First-principles data

C-type scandia, H interstitial, charge -1, atom: Sc with 6 O at 2.03 to 2.13 Å, 4.1 Å from the defect
functional: r2SCAN ΔSCF
remark: such values missed their lab check, which had only other elements
Sc 2p XPS chemical shift vs. the equivalent site in the defect-free crystal: -0.35 eV
Sc 2p BE shift referenced to the mean over Sc sites in the pristine host: -0.28 eV
initial-state contribution to the Sc 2p core-level shift relative to the same site in the perfect crystal: -0.36 eV
screening contribution to the Sc 2p binding-energy shift with respect to the corresponding site in the pristine crystal: 0.01 eV